DFT results

C4Pb7Si3 in R3m by DFT (r2SCAN) => DOS within ~0.4 eV of E_F 0.319 states/eV per atom
Cd3N2 in C2/m by optB88-vdW => DOS within ~0.4 eV of E_F 0.091 states/eV per atom
C6Ge5W in C222, lattice fixed to that of WSi5C6 by r2SCAN+SOC => DOS within ~0.4 eV of E_F 0.316 states/eV per atom
Cu3Rh2 in C2/m by DFT (LDA) => DOS within ~0.4 eV of E_F 0.812 states/eV per atom
CsSbN in C2/m by DFT (r2SCAN) => DOS within ~0.4 eV of E_F 0.614 states/eV per atom, maximum phonon frequency at Γ (simulation cell) 2040 cm-1
NbO2 in Cm by DFT (LDA) => DOS within ~0.4 eV of E_F 0.464 states/eV per atom
As4Ti3 in I-43d by SG4 => DOS within ~0.4 eV of E_F 0.484 states/eV per atom
Ge2LaMn2N in Cmmm, +2% biaxial strain parallel to (001) by optB86b-vdW => DOS within ~0.4 eV of E_F 0.676 states/eV per atom, maximum local spin moment 2.288 μB
Sc4Nb4Sn3Ge in I4mm by rev-vdW-DF2 => DOS within ~0.4 eV of E_F 0.809 states/eV per atom
HfTiTe4 in I-4m2 by hybrid DFT (HSE06) => DOS within ~0.4 eV of E_F 0.264 states/eV per atom
rock-salt PSc in Fm-3m by hybrid DFT (HSE06) => DOS within ~0.4 eV of E_F 0.058 states/eV per atom
Nb3S8Se in C2/m by DFT (r2SCAN) => DOS within ~0.4 eV of E_F 0.537 states/eV per atom